* WTiN2 [#166], pressure: 1.5 GPa: GGA-PBEsol DOS within ~0.2 eV of EF 0.506 states/eV per atom, Fermi velocity averaged over the Fermi surface 6.314 10⁵ m/s